crystal; symmetry; system; theory; remark; integrated spin density summed over all Hf sites [electrons]; integrated spin density summed over all Mg sites [electrons]; integrated spin density summed over all O sites [electrons]; integrated spin density summed over all Ti sites [electrons]
monoclinic HfO2; P21/c; Mg on Hf's site next to Ti on Hf's site, charge -1, spin 1/2, about C1 symmetry; r²SCAN on HSE06 geometries; this charge is never the stable one; -0.03; 0.00; 1.04; 0.00